DFT results

[r2SCAN+rVV10] Ga₂SiTe₅ (C2/m): D_calc = 5.14 g cm⁻³, decomposition energy ΔEd (compound minus competing phases) = 32 meV per atom, cohesive energy (E_coh) = 3.17 eV atom⁻¹
[r2SCAN+rVV10] LaNbF₇ (C2/m): theoretical direct gap Eg^dir = 3.06 eV